compound; space group; functional; volume [Å³/atom]
Li2InAsI6; R-3; PBEsol; 35.1